{"compound": "Ga5As3Te3", "space_group": "Pmm2", "system": "neutral missing Te atom (v_Te) (3-fold site), 66-atom simulation cell, with respect to the elemental phases", "method": "DFT (PBEsol)", "energy of formation [eV]": 2.03}
{"compound": "(10-10) Sc3CuZn3Si2 surface", "space_group": "P-62m", "system": "t_film = 22.1 Å", "method": "DFT (r2SCAN)", "average nearest-neighbor distance [Å]": 2.575, "vertical distance between the film's topmost and bottommost nuclei [Å]": 21.18, "closest atom–atom distance [Å]": 2.491}